DFT results

(1 0 0) tetragonal SnSi₂Ge₃ surface in I-4m2, tetragonal, 6.1-Å-thick slab passivated with hydrogen by PBE → ionization energy 4.47 eV